1. the aqueous equilibrium [La(C3H2O4)(H2O)8]⁺ + C3H2O4²⁻ ⇌ [La(C3H2O4)2(H2O)7]⁻ + H2O, ligand, in any protonation state: malonate: r2SCAN-D4/SMD//B3LYP-D4 with 12 explicit outer waters (remark: the same calculation in ωB97M-V/SMD missed its lab check; the method's mean absolute error on like measurements is 2.9 log units) log10 of the stability constant at 25 °C 0.7
2. gaseous WH6, name: tungsten hexahydride: binary-encounter-Bethe (BEB) theory on G0W0 levels//ωB97X-D3(BJ) (remark: not checked against measurements) σ_ion (total, electron impact, 100 eV) 8.30 Å², σ_ion (total, electron impact, 200 eV) 6.34 Å², σ_ion (total, electron impact, 500 eV) 3.62 Å², σ_ion (total, electron impact, 1000 eV) 2.17 Å²
3. a-HfO2-coated a-Al2O3, Al atom (bonded to 3 O at 1.76 to 1.80 Å and 1 Al at 2.72 Å; 1.6 Å from the defect's centre; 3.1 Å into the amorphous Al2O3 from the interface) at an O vacancy (charge 0; 3.1 Å into the amorphous Al2O3 from the interface) in a stack: PBEsol ΔSCF on HSE06 geometries (remark: atoms' shifts narrowly missed their lab check; one small model of the interface; the frozen core made Al's shifts 12% off in test molecules) ΔBE (Al 2p, same atom, with defect minus without) -0.44 eV, initial-state term of ΔE_B(Al 2p) relative to the same atom in the defect-free model 0.04 eV, final-state (screening) contribution to the Al 2p binding energy shift relative to the same atom in the defect-free structure -0.48 eV
4. a regular Ga-O bond near the interface of SiO2 on the polar faces of GaN, 0.0 Å into the GaN from interface 1, the Ga face, (0001), of GaN against SiO2, total charge 0, reaction: Ga-O + H2 → Ga-H + H-O: RPBE (remark: one path at one site in one model; an end point may not be fully relaxed; not checked against measurements) energy of the initial state with respect to the neutral site plus free H2 0.28 eV, energy of the transition state with respect to the neutral site plus free H2 0.44 eV, energy of the final state with respect to the neutral site plus free H2 -0.51 eV
5. periclase (magnesium oxide), Ti(Mg)-B(Mg) associate, defect charge -1, Cs point symmetry: r²SCAN bond length r(B–O) in the defect centre 1.374 angstrom, net μ_spin 2 μB
6. (2×1)-reconstructed Si(100) surface with each dimer atom capped by a single F, etch step (*Si)CF3 → *SiF + CF2(g) (CF2 leaving; once the site has reacted with 2 F2; C in place of the reacting Si atom), supercell cross-section 1.18 nm²: rev-vdW-DF2//r2SCAN+rVV10 (remark: r2SCAN+rVV10 missed its lab check on barriers; a lower path may exist; other bonds change too; the saddle covers only part of the step) reaction barrier with an intermediate as the reference 1.31 eV
7. HCN–H bond-breaking step CH2N* → HCN* + H* on Al-terminated D023-ZrAl3(110): harmonic transition-state theory on rev-vdW-DF2 (remark: this method missed its lab check on barriers) log₁₀ of the forward rate constant k_f (s⁻¹) at 200 °C 1.4, log₁₀ of the forward rate constant k_f (s⁻¹) at 300 °C 3.4, log₁₀ of the forward rate constant k_f (s⁻¹) at 400 °C 4.8, 300 °C reverse rate constant per site at unit coverages, log10(k/s⁻¹) 7.8
8. α-quartz silica (P3221, trigonal), P(Si)-Ga(Si) associate, charge +1, spin 1/2, about C1 symmetry, nucleus: Ga with 4 O at 1.75 to 1.92 Å, part of the defect, 1.92 Å from the atom with the most spin: HSE06 (remark: HSE06, which gave the structure, may spread the hole too far; the isotropic part lacks core polarization) principal value of A(⁶⁹Ga) closest to zero -79.3 MHz, ⁶⁹Ga A-tensor eigenvalue of intermediate magnitude -82.3 MHz, gallium-69 hyperfine parameter along the principal axis of strongest coupling -85.0 MHz
9. Pmc21 MgZnO2 doped with 1.3×10^21 cm^-3 Nb on Mg sites (6.25% substitution), neutral dopants arranged periodically in an ordered alloy, fixed undoped r2SCAN cell, without spin-orbit interaction: TASK on r2SCAN geometries (remark: the same calculation in HSE06 missed its lab check) ε_F − ε_v 4.681 eV, optical band gap widening 0.908 eV, optical effective mass of the conduction electrons 0.528 m_0, unscreened plasma energy ħω_p 1.86 eV
10. reaction Ni(dmap)2* → Ni(dmap)* + dmap* on Ni/Si-terminated NiSi(111) precovered with 3.9 CH3 per nm², 1.54 nm² cell, dmap: 1-dimethylamino-2-propoxide: r2SCAN+rVV10//rev-vdW-DF2 (remark: the same calculation in rev-vdW-DF2 missed its lab check on clean surfaces' barriers; the barrier may be far too high, as the path may not begin at the reactant's lowest pose; the saddle has no imaginary mode on a rigid slab; the layer rearranges into a higher form than its reference, and a lower one may exist; DFT didn't follow the whole path) E_a,app (from the gas-phase reactant) -0.40 eV
11. amorphous oxide with a metal composition of In:Ga:Zn = 2:1:1, In atom (bonded to 6 O; 3.60 Å from the defect) at an O vacancy holding one H (charge +1; as H on metal; the missing O was bonded to 1 In, 2 Ga and 1 Zn; nearest metals Ga at 1.8 Å, Zn at 1.8 Å, In at 2.2 Å, Ga at 2.9 Å and In at 3.7 Å): HSE06 on r2SCAN geometries (remark: such values missed their lab check, which had only other elements; a learned potential made the glass) ¹¹⁵In NMR quadrupolar coupling parameter C_Q -161 MHz
12. tetragonal zirconium silicate (ZrSiO4) (I41/amd, tetragonal), P(Si), charge -2, spin 1/2, about C1 symmetry, nucleus: O with 2 Zr at 1.92 to 2.02 Å, 2.67 Å from the atom with the most spin: HSE06 (remark: this charge is never the stable one) atomic p spin population ρ_p (PAW sphere) 0.009 electrons